First-principles data

1. BaNi6Al12 (No. 166): r2SCAN meta-GGA plasma frequency 3.38 eV, rms Fermi velocity 5.60 ×10⁵ m/s, resistivity times mean free path 25.6 ×10⁻¹⁶ Ω m², lowest plasma frequency 3.18 eV, highest plasma frequency 3.75 eV, resistivity times mean free path along best axis 22.5 ×10⁻¹⁶ Ω m²
2. Ca2Ni3 (Immm): r2SCAN meta-GGA plasma frequency 3.26 eV, rms Fermi velocity 3.55 ×10⁵ m/s, resistivity times mean free path 17.6 ×10⁻¹⁶ Ω m², lowest plasma frequency 2.59 eV, highest plasma frequency 3.76 eV, resistivity times mean free path along best axis 12.8 ×10⁻¹⁶ Ω m²
3. Nb3Ir4Ga (P4/mmm): r2SCAN meta-GGA plasma frequency 6.45 eV, rms Fermi velocity 6.19 ×10⁵ m/s, resistivity times mean free path 8.05 ×10⁻¹⁶ Ω m², lowest plasma frequency 5.09 eV, highest plasma frequency 7.03 eV, resistivity times mean free path along best axis 6.67 ×10⁻¹⁶ Ω m²
4. ZrMnPt2 (No. 139): r2SCAN meta-GGA plasma frequency 2.10 eV, rms Fermi velocity 3.46 ×10⁵ m/s, resistivity times mean free path 41.2 ×10⁻¹⁶ Ω m², lowest plasma frequency 2.06 eV, highest plasma frequency 2.18 eV, resistivity times mean free path along best axis 40.3 ×10⁻¹⁶ Ω m²
5. CuAg2Au2Zn (Pmc21): r2SCAN meta-GGA plasma frequency 6.32 eV, rms Fermi velocity 10.5 ×10⁵ m/s, resistivity times mean free path 13.9 ×10⁻¹⁶ Ω m², lowest plasma frequency 6.22 eV, highest plasma frequency 6.42 eV, resistivity times mean free path along best axis 13.3 ×10⁻¹⁶ Ω m²
6. Ca2Au3ZnAl4 (No. 115): r2SCAN meta-GGA plasma frequency 5.61 eV, rms Fermi velocity 7.70 ×10⁵ m/s, resistivity times mean free path 12.3 ×10⁻¹⁶ Ω m², lowest plasma frequency 4.46 eV, highest plasma frequency 6.10 eV, resistivity times mean free path along best axis 10.3 ×10⁻¹⁶ Ω m²
7. VMn4Ga3 (No. 123): r2SCAN meta-GGA plasma frequency 4.20 eV, rms Fermi velocity 5.58 ×10⁵ m/s, resistivity times mean free path 18.3 ×10⁻¹⁶ Ω m², lowest plasma frequency 2.43 eV, highest plasma frequency 4.84 eV, resistivity times mean free path along best axis 14.3 ×10⁻¹⁶ Ω m²
8. Sr3Fe2TiO9 (No. 164): r2SCAN+U plasma frequency 1.37 eV, rms Fermi velocity 3.32 ×10⁵ m/s, resistivity times mean free path 100 ×10⁻¹⁶ Ω m², lowest plasma frequency 1.28 eV, highest plasma frequency 1.41 eV, resistivity times mean free path along best axis 94.6 ×10⁻¹⁶ Ω m²
9. Y2NbRu5Si2 (No. 127): r2SCAN meta-GGA plasma frequency 2.66 eV, rms Fermi velocity 3.86 ×10⁵ m/s, resistivity times mean free path 29.0 ×10⁻¹⁶ Ω m², lowest plasma frequency 2.30 eV, highest plasma frequency 3.27 eV, resistivity times mean free path along best axis 18.2 ×10⁻¹⁶ Ω m²
10. NbV4Fe5 (No. 123): r2SCAN meta-GGA plasma frequency 4.17 eV, rms Fermi velocity 3.29 ×10⁵ m/s, resistivity times mean free path 10.2 ×10⁻¹⁶ Ω m², lowest plasma frequency 2.89 eV, highest plasma frequency 4.68 eV, resistivity times mean free path along best axis 8.37 ×10⁻¹⁶ Ω m²
11. Sc2Pd2In (Immm): r2SCAN meta-GGA plasma frequency 3.99 eV, rms Fermi velocity 4.48 ×10⁵ m/s, resistivity times mean free path 14.9 ×10⁻¹⁶ Ω m², lowest plasma frequency 2.19 eV, highest plasma frequency 4.68 eV, resistivity times mean free path along best axis 10.8 ×10⁻¹⁶ Ω m²
12. Sc2TaFe (No. 99): r2SCAN meta-GGA plasma frequency 2.93 eV, rms Fermi velocity 2.42 ×10⁵ m/s, resistivity times mean free path 15.3 ×10⁻¹⁶ Ω m², lowest plasma frequency 2.17 eV, highest plasma frequency 3.24 eV, resistivity times mean free path along best axis 12.8 ×10⁻¹⁶ Ω m²
13. TmCoC2 (No. 38): r2SCAN meta-GGA plasma frequency 2.35 eV, rms Fermi velocity 2.58 ×10⁵ m/s, resistivity times mean free path 24.7 ×10⁻¹⁶ Ω m², lowest plasma frequency 2.07 eV, highest plasma frequency 2.73 eV, resistivity times mean free path along best axis 17.5 ×10⁻¹⁶ Ω m²
14. Ca4Au3As (No. 139): r2SCAN meta-GGA plasma frequency 4.36 eV, rms Fermi velocity 6.16 ×10⁵ m/s, resistivity times mean free path 17.6 ×10⁻¹⁶ Ω m², lowest plasma frequency 4.30 eV, highest plasma frequency 4.47 eV, resistivity times mean free path along best axis 15.9 ×10⁻¹⁶ Ω m²
15. La6SnP2Te3 (No. 12): r2SCAN+rVV10 plasma frequency 2.95 eV, rms Fermi velocity 5.12 ×10⁵ m/s, resistivity times mean free path 30.1 ×10⁻¹⁶ Ω m², lowest plasma frequency 2.46 eV, highest plasma frequency 3.25 eV, resistivity times mean free path along best axis 24.9 ×10⁻¹⁶ Ω m²
16. Ba3AuGa (No. 12): r2SCAN meta-GGA plasma frequency 1.76 eV, rms Fermi velocity 2.36 ×10⁵ m/s, resistivity times mean free path 41.0 ×10⁻¹⁶ Ω m², lowest plasma frequency 1.33 eV, highest plasma frequency 2.06 eV, resistivity times mean free path along best axis 29.7 ×10⁻¹⁶ Ω m²
17. Pd13Te3 (No. 227): r2SCAN meta-GGA plasma frequency 3.62 eV, rms Fermi velocity 3.89 ×10⁵ m/s, resistivity times mean free path 15.9 ×10⁻¹⁶ Ω m²
18. CaAg9Bi2 (No. 166): r2SCAN meta-GGA plasma frequency 3.91 eV, rms Fermi velocity 6.10 ×10⁵ m/s, resistivity times mean free path 20.7 ×10⁻¹⁶ Ω m², lowest plasma frequency 3.89 eV, highest plasma frequency 3.94 eV, resistivity times mean free path along best axis 20.6 ×10⁻¹⁶ Ω m²
19. Sr2AuO3 (No. 71): r2SCAN meta-GGA plasma frequency 3.34 eV, rms Fermi velocity 9.78 ×10⁵ m/s, resistivity times mean free path 43.0 ×10⁻¹⁶ Ω m², lowest plasma frequency 0.08 eV, highest plasma frequency 5.78 eV, resistivity times mean free path along best axis 14.4 ×10⁻¹⁶ Ω m²
20. ZrNi4Ru (No. 216): r2SCAN meta-GGA plasma frequency 2.99 eV, rms Fermi velocity 1.76 ×10⁵ m/s, resistivity times mean free path 11.5 ×10⁻¹⁶ Ω m², spin polarisation of current 7 %
21. SrCe3S6 (P21/m): r2SCAN+rVV10 plasma frequency 0.22 eV, rms Fermi velocity 0.19 ×10⁵ m/s, resistivity times mean free path 226 ×10⁻¹⁶ Ω m², lowest plasma frequency 0.04 eV, highest plasma frequency 0.37 eV, resistivity times mean free path along best axis 78.5 ×10⁻¹⁶ Ω m²
22. HfAuZn11 (No. 12): r2SCAN meta-GGA plasma frequency 5.18 eV, rms Fermi velocity 8.36 ×10⁵ m/s, resistivity times mean free path 16.6 ×10⁻¹⁶ Ω m², lowest plasma frequency 4.38 eV, highest plasma frequency 6.27 eV, resistivity times mean free path along best axis 11.6 ×10⁻¹⁶ Ω m²
23. La2Pd4Ga3 (Cmce): r2SCAN meta-GGA plasma frequency 2.50 eV, rms Fermi velocity 2.54 ×10⁵ m/s, resistivity times mean free path 23.1 ×10⁻¹⁶ Ω m², lowest plasma frequency 2.35 eV, highest plasma frequency 2.61 eV, resistivity times mean free path along best axis 20.7 ×10⁻¹⁶ Ω m²
24. ZrNi2Ga3 (P6/mmm): r2SCAN meta-GGA plasma frequency 4.61 eV, rms Fermi velocity 5.61 ×10⁵ m/s, resistivity times mean free path 13.6 ×10⁻¹⁶ Ω m², lowest plasma frequency 4.53 eV, highest plasma frequency 4.65 eV, resistivity times mean free path along best axis 13.2 ×10⁻¹⁶ Ω m²
25. ZrNbSi2 (No. 26): r2SCAN meta-GGA plasma frequency 3.90 eV, rms Fermi velocity 4.58 ×10⁵ m/s, resistivity times mean free path 16.3 ×10⁻¹⁶ Ω m², lowest plasma frequency 3.62 eV, highest plasma frequency 4.38 eV, resistivity times mean free path along best axis 12.3 ×10⁻¹⁶ Ω m²
26. Cr3Se4 (No. 164): r2SCAN+rVV10 plasma frequency 1.49 eV, rms Fermi velocity 2.27 ×10⁵ m/s, resistivity times mean free path 55.6 ×10⁻¹⁶ Ω m², lowest plasma frequency 1.02 eV, highest plasma frequency 1.68 eV, resistivity times mean free path along best axis 45.1 ×10⁻¹⁶ Ω m²
27. Sr10Pd (C2/m): r2SCAN meta-GGA plasma frequency 1.29 eV, rms Fermi velocity 2.41 ×10⁵ m/s, resistivity times mean free path 79.0 ×10⁻¹⁶ Ω m², lowest plasma frequency 0.97 eV, highest plasma frequency 1.46 eV, resistivity times mean free path along best axis 66.3 ×10⁻¹⁶ Ω m²
28. ZrZnAl (No. 187): r2SCAN meta-GGA plasma frequency 3.92 eV, rms Fermi velocity 5.50 ×10⁵ m/s, resistivity times mean free path 18.0 ×10⁻¹⁶ Ω m², lowest plasma frequency 2.81 eV, highest plasma frequency 5.50 eV, resistivity times mean free path along best axis 9.58 ×10⁻¹⁶ Ω m²
29. ordered Mg0.5Zn0.5Al (No. 119): r2SCAN meta-GGA plasma frequency 9.65 eV, rms Fermi velocity 13.3 ×10⁵ m/s, resistivity times mean free path 7.25 ×10⁻¹⁶ Ω m², lowest plasma frequency 9.61 eV, highest plasma frequency 9.71 eV, resistivity times mean free path along best axis 7.17 ×10⁻¹⁶ Ω m²
30. Fe7Ga3 (No. 12): r2SCAN meta-GGA plasma frequency 4.53 eV, rms Fermi velocity 4.84 ×10⁵ m/s, resistivity times mean free path 14.2 ×10⁻¹⁶ Ω m², lowest plasma frequency 4.28 eV, highest plasma frequency 4.84 eV, resistivity times mean free path along best axis 13.3 ×10⁻¹⁶ Ω m²
31. Sr3YNi2O8 (Amm2): r2SCAN+U plasma frequency 2.35 eV, rms Fermi velocity 6.16 ×10⁵ m/s, resistivity times mean free path 57.0 ×10⁻¹⁶ Ω m², lowest plasma frequency 0.51 eV, highest plasma frequency 2.94 eV, resistivity times mean free path along best axis 36.5 ×10⁻¹⁶ Ω m²
32. Ca4Ni4Sn3 (No. 63): r2SCAN meta-GGA plasma frequency 3.17 eV, rms Fermi velocity 4.23 ×10⁵ m/s, resistivity times mean free path 23.1 ×10⁻¹⁶ Ω m², lowest plasma frequency 1.10 eV, highest plasma frequency 4.68 eV, resistivity times mean free path along best axis 11.4 ×10⁻¹⁶ Ω m²